DFT results

dried a-SiO₂ with strained, exposed Si atoms and 1.4 free OH groups per nm², Cl atom (in Cl3Hf; bonded to Hf; one of 3 alike) of the adsorbed product of the step O-H* + HfCl4 → O-HfCl3* + HCl, coverage 0.69 per nm² by r2SCAN+rVV10 (remark: one small patch, and a learned potential made the glass; the surface is metastable, as it has a lower form; the product may have lower forms) -> d(Cl–Hf) 2.31 Å, height z (z = 0 at the top heavy atom of the adsorbate-free surface) 2.7 Å
bare Ru(0001), Cl atom (in C10H10ClHf; bonded to Hf, and to Ru of the surface) of reacted HfCp2Cl2 (split into C10H10ClHf (on Ru) and Cl (on Ru)), coverage 0.99 per nm² by r2SCAN+rVV10 (remark: other products may be lower) -> d(Cl–Hf) 2.51 Å, adsorbate–surface Cl–Ru bond length 2.46 Å, height z (z = 0 at the top heavy atom of the adsorbate-free surface) 2.4 Å